First-principles data

r2SCAN+rVV10 predicts that the band of the antisymmetric N-H stretch of weakly hydrogen-bonded NH2 bonded to Si (2 modes per cell) at the reacting site after the step N-H* + HfBr4 → N-HfBr3* + HBr on β-Si3N4(0001) covered with NH2 (6.0 nm⁻²) and NH (6.0 nm⁻²) (cell covering 1.5 square nanometres) (remark: such values missed their lab check in r2SCAN+rVV10; the product may have lower forms) has an intensity-weighted average harmonic wavenumber of 3574 cm-1 and a harmonic frequency with H replaced by D of 2631 cm-1.